RPBE predicts that Hg₂AsI in R3m, no. 160 (remark: doubtful: it relaxed to a cell whose proportions differ from the given one's by over 8%) has a V/N of 42.6 Å3/atom.

DFT (PBEsol) gives Al₃GaO₆ in R3, no. 146 a hole eff. mass (directional harmonic avg.) of 1.753 m_0.